compound & symmetry & case & method & remark & ²⁹Si isotropic hyperfine coupling constant [MHz] & anisotropic ²⁹Si hyperfine constant b (A∥ = a + 2b) [MHz] \\
\hline
3C-SiC & F-43m & Sc$_{Si}$ center, 3C polytype, charge 0, spin 1/2, about C3v symmetry, nucleus: Si with 4 C at 1.84 to 1.90 Å, 3.86 Å from the atom with the most spin, mean of 6 alike & HSE06 hybrid DFT & the isotropic part lacks core polarization & 0.92 & -0.23 \\
zircon-type HfSiO$_4$ & - & (Si$_{Hf}$–V$_{Hf}$) defect complex, charge -1, spin 1/2, about C1 symmetry, nucleus: Si with 4 O at 1.61 to 1.70 Å, 1.7 Å from the atom with the most spin & DD-PBE0 on HSE06 geometries & the isotropic part lacks core polarization & 32.8 & -1.03 \\
zinc-blende Si$_{0.5}$Ge$_{0.5}$ & - & Fe$_{Si}$ center, an ordered alloy, charge -2, spin 2, about Td symmetry, nucleus: Si with 4 Ge at 2.39 to 2.41 Å, 7.87 Å from the atom with the most spin, mean of 12 alike & r2SCAN on HSE06 geometries & the isotropic part lacks core polarization & -1.47 & -0.31 \\
diamond cubic Si & - & (In$_{Si}$–Pt$_{Si}$) defect complex, charge 0, spin 1/2, about Cs symmetry, nucleus: Si with 3 Si at 2.32 to 2.34 Å and 1 In at 2.54 Å, 6.22 Å from the atom with the most spin & PBEsol on HSE06 geometries & the isotropic part lacks core polarization & -16.9 & -6.95 \\
quartz (SiO$_2$) & P3$_2$21 & (Sn$_{Si}$–Li$_{i}$) defect complex, charge 0, spin 1/2, about C1 symmetry, nucleus: Si with 4 O at 1.59 to 1.62 Å, 3.22 Å from the atom with the most spin & PBEsol on HSE06 geometries & the isotropic part lacks core polarization & -8.37 & -1.40 \\
β-Si$_3$N$_4$ & - & Ag$_{Si}$ center, charge 0, spin 3/2, about Cs symmetry, nucleus: Si with 4 N at 1.67 to 1.75 Å, 3.61 Å from the atom with the most spin, mean of 2 alike & r2SCAN on HSE06 geometries & the isotropic part lacks core polarization & 3.71 & 0.23 \\